{"compound": "MoNi4", "space_group": "I4/m", "system": "r2SCAN structure", "method": "HSE06", "Fermi velocity averaged over the Fermi surface [×10⁵ m/s]": 3.74}
{"compound": "gaseous W(OOSi(OSiH3)3)Cl4", "method": "ωB97X-D3(BJ)", "dipole moment μ [D]": 3.32}
{"compound": "the reaction Cu(P(CH3)3)(Cp)* + H* → Cu(P(CH3)3)* + CpH* on Al-terminated θ-CuAl2(001)", "method": "r²SCAN+rVV10//rev-vdW-DF2", "remark": "the same calculation in rev-vdW-DF2 missed its lab check; only an estimate, as no saddle converged", "barrier height from the separately adsorbed reactants [eV]": 0.09}
{"compound": "AlF2I(ads) → AlFI(ads) + F(ads) on Al-terminated Al3Ti(110)", "method": "optB88-vdW//rev-vdW-DF2", "remark": "the same calculation in rev-vdW-DF2 missed its lab check", "activation energy from the adsorbed reactant [eV]": 0.64, "apparent activation barrier, referenced to the gas-phase reactant [eV]": -1.65}
{"compound": "beta-trisilicon tetranitride", "system": "C_{N}-H_{i}, charge 0, on the N site with 3 Si at 1.73 to 1.74 Å, atom: N with 3 Si at 1.72 to 1.74 Å, 2.5 Å from the defect", "method": "PBEsol ΔSCF on r²SCAN geometries", "remark": "such values missed their lab check", "N 1s BE shift referenced to the same crystallographic site in the pristine host [eV]": -0.09, "N 1s XPS chemical shift vs. the mean of all nitrogen sites in the defect-free crystal [eV]": 0.00}
{"compound": "reaction SiH3(NiPr2)(g) → SiH2(NiPr2)(g) + H(g)", "method": "CCSD(T)//ωB97X-D3(BJ)", "remark": "not checked against measurements", "bond dissociation energy at 0 K [eV]": 3.78}
{"compound": "m-hafnium(IV) oxide", "system": "diffusion of interstitial W, path: the lowest for long-range travel along one line, charge +2", "method": "PBEsol", "remark": "a change of spin could lower the barrier; a rival form or path lies close; not checked against measurements", "lowest eigenvalue of the saddle-point elastic dipole tensor relative to the orientation-averaged ground state (positive for lattice expansion) [eV]": -0.2, "second-largest eigenvalue of the migration dipole tensor P_sad − ⟨P_gs⟩, ground state averaged over its orientations, positive sign for dilation [eV]": 10.1, "ΔP_max, largest principal elastic dipole of the transition state after subtracting the orientation-averaged ground-state dipole (positive for dilatation of the crystal) [eV]": 15.4}
{"compound": "Ruddlesden-Popper Sr3Ti2O7", "system": "(001) film clamped to the lattice of LaNiO3, space group Ccce", "method": "PBEsol", "remark": "not checked against measurements", "lowest zone-centre optical mode frequency (24-atom cell, LO–TO splitting neglected) [cm⁻¹]": 89, "frequency of the hardest optical Γ mode in the 24-atom cell with no LO-TO correction [cm⁻¹]": 857}
{"compound": "wurtzite AlN with Mg on 16.7% of the cation sites and V on 8.33% of the cation sites", "system": "stress-free, one quasi-random Al36Mg8V4N48 cell", "method": "LDA", "remark": "the same calculation in r2SCAN+rVV10 missed its lab check", "ε_∞,⊥": 5.30, "out-of-plane optical dielectric constant (parallel to c)": 5.64}
{"compound": "wurtzite aluminium nitride", "system": "point defect N_{i}, charge -2, spin 1/2, about Cs symmetry, nucleus: Al with 4 N at 1.77 to 1.90 Å, 3.1 Å from the atom with the most spin", "method": "r²SCAN on HSE06 geometries", "remark": "this charge is never the stable one; the sign means little, as η is near 1", "quadrupole coupling constant C_Q(²⁷Al) [MHz]": -10.6}
{"compound": "amorphous oxide with a metal composition of In:Ga:Zn = 3:1:1", "system": "In atom (bonded to 6 O; 3.64 Å from the defect) at an O vacancy holding one H (charge +1; as H on metal; the missing O was bonded to 3 In and 1 Ga; nearest metals Ga at 1.7 Å, In at 2.3 Å, In at 2.6 Å, In at 2.7 Å and In at 3.3 Å)", "method": "r2SCAN", "remark": "not checked against measurements; a learned potential made the glass; without the cell's charged background, about 0.2 eV higher per unit of positive charge; with the core hole its sign may differ", "In 1s binding energy shift in the initial-state approximation, relative to the In mean in the pristine film [eV]": -0.06, "In 1s binding energy shift in the initial-state approximation, relative to the same atom without the defect [eV]": -0.03}
{"compound": "amorphous Ta2O5 with 4.7 OH/nm²", "system": "inhibitor layer of butanethiol (bound by BuSH + OH* → C4H9S* + H2O), 1.27 nm² supercell", "method": "rev-vdW-DF2//r²SCAN+rVV10", "remark": "r2SCAN+rVV10 missed its lab check on layers' densities and losses; one patch of a glass that a learned potential made; the slab has a lower form", "reaction energy per newly adsorbed molecule as the surface density rises from 0 to 0.8 molecules/nm² [eV]": -0.18, "reaction energy per newly adsorbed molecule as the surface density rises from 0.8 to 1.6 molecules/nm² [eV]": -0.04, "reaction energy per newly adsorbed molecule as the surface density rises from 1.6 to 2.4 molecules/nm² [eV]": 0.10}
{"compound": "atomic O adsorbed on clean Cu(110)", "system": "0.93 adsorbates per nm²", "method": "r²SCAN+rVV10", "remark": "this method missed its lab check", "adsorption energy, negative when adsorption is favourable [eV]": -4.68, "ΔE_ads relative to ½ O2(g) [eV]": -1.84}
{"compound": "Lu-rich antiphase boundary on (1 0 1) with displacement vector 1/2[1 -1 0] in L12 Al3Lu", "method": "r2SCAN", "excess volume per area (against the perfect crystal with as many atoms) [Å]": 0.32, "shortest aluminum-aluminum distance [Å]": 2.87, "minimum Al–Lu separation [Å]": 2.89, "shortest lutetium-lutetium distance [Å]": 3.17}
{"compound": "ZrF(OH)2 + F⁺ + 2e⁻ channel in the electron ionization of gas-phase ZrF2(OH)2", "method": "CCSD(T)//ωB97X-D3(BJ)", "remark": "not checked against measurements", "thermochemical threshold at 0 K [eV]": 24.05}
{"compound": "amorphous Al2O3 with a surface fluorine density of 7.2 nm⁻²", "system": "reacted GaMe3 (split into C2H6Ga (on F) and CH3 (on Al)), adsorbate coverage of 0.90 per nm²", "method": "r²SCAN on r²SCAN+rVV10 geometries", "remark": "one small patch, and a learned potential made the glass; the surface is metastable, as it has a lower form; other products may be lower", "vacuum-level shift upon adsorption (vs. the adsorbate-free surface) [eV]": -1.34}